{"compound": "Si₆C₅Ge", "space_group": "P1", "method": "PBEsol", "lattice parameter along the a axis [Å]": 3.146, "unit cell dimension b [Å]": 5.280, "c-axis length [Å]": 8.608}
{"compound": "LiC", "space_group": "Immm", "system": "neutral Li self-interstitial, in the lithium-rich limit, using a cell of 32 atoms", "method": "MACE-MPA-0 (machine-learned potential)", "E_f [eV]": -0.8}
{"compound": "CdZnO₂", "space_group": "P3m1", "system": "Ni-on-Zn substitution, site fraction 1/9", "method": "PBEsol", "remark": "doubtful: the moment doesn't fit the electron count, so bands are partly filled on this k-mesh", "net spin magnetization integrated over the cell [μB]": 2.134, "maximum local spin moment [μB]": 1.591}
{"compound": "Fe₃Ge", "space_group": "Pm-3m", "system": "neutral Ge-on-Fe antisite, simulation box of 32 atoms", "method": "r2SCAN", "N(E) within ~0.4 eV of EF [states/eV per atom]": 0.508, "spin polarization near the Fermi level [%]": -15.93, "net spin magnetization integrated over the cell [μB]": 59.63, "maximum local spin moment [μB]": 2.745}
{"compound": "NiCu", "space_group": "C2/m", "system": "(100) face, film 8.1 angstroms in thickness", "method": "PBEsol", "specific surface energy [J/m2]": 2.0}
{"compound": "MnSnCl₆", "space_group": "R3", "system": "isolated sheet, 2-layer-thick film", "method": "rev-vdW-DF2", "magnetic moment per atom [μ_B/atom]": 0.6}
{"compound": "Hf₂TiSe₆", "space_group": "C2/m", "system": "neutral Se self-interstitial, simulation box of 27 atoms", "method": "optB88-vdW", "N(E) within ~0.4 eV of EF [states/eV per atom]": 0.131}
{"compound": "Ba₂LaSbO₆", "space_group": "C2/m", "method": "PBE+D3(BJ)", "θD from the mean sound velocity [K]": 296.1}
{"compound": "GaAlO₃", "space_group": "R-3", "system": "(0001) face, film 8.8 angstroms in thickness", "method": "PBEsol", "specific surface energy [J/m2]": 1.1}
{"compound": "Mg₆CdZnO₈", "space_group": "P2/m", "method": "r2SCAN", "calculated widest gap in the density of states around EF [eV]": 3.437, "calculated E_gap (HOMO-LUMO) [eV]": 3.437}
{"compound": "zinc-blende BeS", "system": "As-on-S substitution, 6.25% As substitution", "method": "HSE06", "remark": "doubtful", "net spin magnetization integrated over the cell [μB]": 1}
{"compound": "AgNO3", "space_group": "R3c", "system": "Cd substituting for Ag, 12.5% Cd", "method": "r2SCAN", "remark": "doubtful: the moment doesn't fit the electron count, so bands are partly filled on this k-mesh", "net spin magnetization integrated over the cell [μB]": 0.778, "maximum local spin moment [μB]": 0.055}
{"compound": "GaAlP2", "space_group": "R3m", "system": "neutral Al-on-Ga antisite, 28-atom cell", "method": "PBE", "mean outward displacement of first-shell atoms from the defect site [Å]": -0.005, "maximum atomic displacement in the host lattice [Å]": 0.006}
{"compound": "ScGaAl₂O₆", "space_group": "R3", "method": "MACE-MPA-0+D3(BJ) (machine-learned potential)", "G_Hill [GPa]": 103.5, "Young's modulus (Voigt–Reuss–Hill average) [GPa]": 266.9, "ω_max(Γ) of the simulation cell [cm⁻¹]": 704.5, "formation energy referenced to the R-3 phases of GaAlO₃ and ScAlO₃ [meV per atom]": 6.411, "Hill-averaged Poisson ratio": 0.289, "polycrystalline longitudinal elastic wave velocity vl [km/s]": 8.733}
{"compound": "InGaSb₂", "space_group": "P3m1", "method": "PET-MAD-S 1.6 (machine-learned potential)", "volume per atom [Å3/atom]": 32}
{"compound": "B33 ZrNi", "space_group": "Cmcm", "system": "(001) surface, 10.0 Å film", "method": "r2SCAN", "work function [eV]": 3.9}